Q: What does r²SCAN+rVV10 give for Cu2PdSn (P4/mmm) (remark: doubtful: it includes the strain energy of another functional's geometry)?
A: The mixing enthalpy with respect to Pm-3m Pd3Sn and Pm-3m Cu3Sn is -33.93 meV per atom.

Task: estimate the GGA-PBEsol result for VNiIrPt (Pmmm).
Answer: bulk modulus B 287 GPa

Q: What does GGA-PBEsol give for Cs5AuO2Te (P4/mmm) (remark: without LO-TO splitting)?
A: The ω_max(Γ) is 573 1/cm.

Q: What does GGA-PBEsol give for MgZrTiO5 (Cmc21)?
A: The isotropic aggregate VS is 3.977 km s⁻¹ and the ΘD (elastic) is 573.9 K.

Q: What does MS-B86bl give for YNbO4 (yttrium niobate) (P2/c) (remark: doubtful: it includes the strain energy of another functional's geometry)?
A: The formation energy is -3.1 eV/atom.

Q: What does GGA-PBEsol give for In2GaAs2Bi (Cm) (remark: without LO-TO splitting)?
A: The ω_max(Γ) is 240 1/cm.

Q: What does GGA-PBEsol give for BaCa2As2 (P-3m1) (on the lattice of BaCa2P2)?
A: The computed Eg (direct) is 1.279 eV.

Q: What does PET-OMat-S (machine-learned potential) give for gamma-Ge3N4 (Fd-3m)?
A: The cell volume per atom is 10 A^3/atom.

Q: What does GFN1-xTB (tight binding) give for ordered Ge0.25Sn0.125Si0.625 (Cm)?
A: The ω_max(Γ) of the simulation cell is 469.6 1/cm and the mixing enthalpy with respect to Cmme GeSi3 and Cmme GeSn3 is 14.54 meV per atom.

Task: estimate the Stillinger-Weber (force field) result for wurtzite cadmium sulphide (P63mc) (+2% strain along [0001], no Poisson relaxation).
Answer: total energy per atom referenced to zero strain 3.731 meV per atom and σ (uniaxial, tension positive) 2.361 GPa

Q: What does PET-OMAD-S (machine-learned potential) give for PbGe5C2 (Pmm2)?
A: The bulk modulus B is 84 GPa.

Task: estimate the MACE-MPA-0 (machine-learned potential) result for NbMo3Ru4 (P-6m2).
Answer: formation energy 0.1 eV/atom